LDA gives wurtzite ZnO [#186] a ΔE relative to the ZB phase of -6.41 meV atom⁻¹.